Calculated properties

Q: What does GFN1-xTB (tight binding) give for In3GaN4 in Pm (+3.6% shear strain between [010] and [100])?
A: The min. optical phonon freq. at Γ (imag. as negative) is 67.39 cm-1.

Q: What does PET-OMat-S (machine-learned potential) give for Co3FeS8 in R-3 ((0001)-plane biaxial strain: -1%)?
A: The mean atomic volume is 14 Å³ per atom.

Task: estimate the PBE+D3(BJ) result for MoCrS4 in P-6m2.
Answer: unit-cell parameter a 3.087 angstrom, cell length c 11.97 angstrom, density 4.641 g cm⁻³, average distance from each atom to its closest neighbor 2.342 angstrom, shortest bond length from Mo to its first coordination sphere 2.387 angstrom and distance from molybdenum to the furthest atom in its first coordination sphere 2.387 angstrom

Q: What does LDA give for HgAgN in P-6m2?
A: The density of electronic states g(E) within roughly 0.2 eV on either side of the Fermi level is 0.104 states/eV per atom.

Task: estimate the revPBE result for 3C-silicon carbide.
Answer: polycrystalline shear modulus in the Voigt-Reuss-Hill approximation 188.0 GPa, aggregate Young's modulus Y (VRH) 435.0 GPa, energy per atom referenced to the P63mc structure -0.33 meV/atom, Poisson's ratio (Voigt–Reuss–Hill average) 0.157 and empirical-model Hv 28.39 GPa
Experimentally, it has a shear modulus of 168 GPa (β, ZnS type), a Young's modulus of 400 GPa (β, ceramic), a Poisson's ratio of 0.19 (β) and a microindentation hardness of 25.5 GPa (β).

Task: estimate the r2SCAN result for CuSnPF in P4/mmm.
Answer: bulk modulus 77 GPa

Q: What does HSE06@PBE give for a freestanding sheet of SnSe (tin selenide) (+2% in-plane biaxial strain)?
A: The ionization energy is 4.6 eV.

Task: estimate the rSCAN result for Ti9ZrGe6 in Amm2 (external pressure of 9 GPa).
Answer: density of electronic states g(E) within roughly 0.4 eV on either side of the Fermi level 0.619 states/eV per atom

Task: estimate the PBE result for Zn4CdS4Te in R3m ((0001)-plane biaxial strain: -2%).
Answer: strain along the (0001) plane normal 1.286 %

Q: What does PET-MAD-S 1.6 (machine-learned potential) give for Co9NbTa2 in P-3m1 ((10-10)-plane biaxial strain: +2%)?
A: The strain energy is 13.61 meV/atom and the mean in-plane stress σ_∥ (positive = tensile) is 9.120 GPa.

Q: What does PBEsol give for AlGaSe3 in R-3?
A: The elastic stiffness constant C44 is 19.27 GPa and the density of electronic states g(E) within roughly 0.2 eV on either side of the Fermi level is 0.010 states/eV per atom.

Task: estimate the PBEsol result for Li2CrF6 in P42/mnm (-0.5% uniaxial strain along [001]).
Answer: maximum local spin moment 1.917 μ_B, strain energy 0.155 meV/atom and uniaxial tensile stress (negative in compression) -0.461 GPa